{"compound": "orthorhombic zirconium tantalum carbide (ZrTa₅C₆)", "space_group": "Cmmm, orthorhombic", "method": "mTASK", "density of states N(E) averaged over approximately EF ± 0.4 eV [states/eV per atom]": 0.267}
{"compound": "orthorhombic Cu₂HgGeSe₂Te₂(110) surface", "space_group": "Fmm2, orthorhombic", "system": "thickness t = 14.9 Å", "method": "DFT (LDA)", "density of states N(E) averaged over approximately EF ± 0.2 eV [states/eV per atom]": 0.263}